Calculated properties

formula	space group	case	method	remark	energy relative to the P-6m2 ordering with 27% unlike pairs [meV per atom]
ordered Zr0.5Ti0.5As	P-6m2	P-6m2 order with 9% unlike pairs	LAK	doubtful: it includes the strain energy of another functional's geometry	4.154